{"compound": "Na3Cl2Br", "space_group": "I4/mmm", "system": "(110) surface, 11.4 Å film", "method": "PET-OMat-S (machine-learned potential)", "surface energy [J/m²]": 0.1}
{"compound": "LaAsO3 (001)", "space_group": "P2_1/m", "system": "6.1 Å film", "method": "DFT-PBE", "surface energy [J/m²]": 0.4}
{"compound": "orthorhombic lanthanum lutetium oxide (001)", "system": "5.8 Å film", "method": "MACE-MPA-0 (machine-learned potential)", "surface energy [J/m²]": 1.2}
{"compound": "ruthenium metal (0001)", "system": "12.9 Å film", "method": "DFT-PBEsol", "remark": "doubtful: it includes the strain energy of another functional's geometry", "surface energy [J/m²]": 3.1}
{"compound": "CoNi4Al5 (110)", "space_group": "P4/m", "system": "4.6 Å film", "method": "MACE-MPA-0 (machine-learned potential)", "surface energy [J/m²]": 2.2}
{"compound": "ordered Zr0.5Ti0.5Si (100)", "space_group": "Pmn2_1", "system": "5.6 Å film", "method": "rev-vdW-DF2", "remark": "doubtful: it includes the strain energy of another functional's geometry", "surface energy [J/m²]": 2.1}
{"compound": "Cs2YAgF6 (110)", "space_group": "Fm-3m", "system": "13.3 Å film", "method": "r2SCAN+D3(BJ)", "remark": "doubtful: it includes the strain energy of another functional's geometry", "surface energy [J/m²]": 0.4}
{"compound": "FeB-type hafnium monosilicide (010)", "system": "5.7 Å film", "method": "PET-MAD-S 1.6 (machine-learned potential)", "surface energy [J/m²]": 2.0}
{"compound": "Al5As2Sb3", "space_group": "I-4m2", "system": "(100) surface, 6.3 Å film", "method": "DFT-PBE", "remark": "doubtful: it includes the strain energy of another functional's geometry", "surface energy [J/m²]": 0.6}
{"compound": "R-niobium(V) oxide (100)", "space_group": "C2/m", "system": "19.3 Å film", "method": "DFT-PBEsol", "surface energy [J/m²]": 0.8}
{"compound": "Li2HOI (001)", "space_group": "Pnma", "system": "13.0 Å film", "method": "PBE+D4", "remark": "doubtful: it includes the strain energy of another functional's geometry", "surface energy [J/m²]": 0.3}
{"compound": "Mg5In (10-10)", "space_group": "P-62m", "system": "4.8 Å film", "method": "DFT-PBEsol", "surface energy [J/m²]": 0.8}
{"compound": "LiGaSe2", "space_group": "R3m", "system": "(11-20) surface, 8.1 Å film", "method": "PET-OMAD-S (machine-learned potential)", "surface energy [J/m²]": 0.3}
{"compound": "tetrataenite (NiFe)", "system": "(101) face, 10.3 Å film", "method": "revPBE", "remark": "doubtful: it includes the strain energy of another functional's geometry", "surface energy [J/m²]": 2.0}
{"compound": "PbGe (11-20)", "space_group": "P3m1", "system": "3.9 Å film", "method": "AM05", "remark": "doubtful: it includes the strain energy of another functional's geometry", "surface energy [J/m²]": 0.4}
{"compound": "WNb (100)", "space_group": "Cmmm", "system": "11.2 Å film", "method": "DFT (LDA)", "surface energy [J/m²]": 3.8}